Computed values

| Crystal | Symmetry | Case | Theory | Remark | Result |
|---|---|---|---|---|---|
| CdTe | F-43m | interstitial Ag at the Cd core of the Frank partial of interstitial type, Burgers vector 1/3⟨111⟩, line along ⟨110⟩, fault plane (111), lowest core structure found, one defect per 18.5 Å of line | DFT-r2SCAN | - | shortest interatomic distance from Ag in the bulk crystal (charge state +1) 2.89 angstrom; Löwdin charge of Ag in the bulk, charge state +1 0.49 e |
| silver interstitial in amorphous Ta2O5 | - | defect charge +1, energetically preferred site of each cell, arithmetic mean over cells | DFT-r2SCAN | this method missed its lab check; a learned potential made the glass | nearest-neighbor distance of Ag 2.33 angstrom |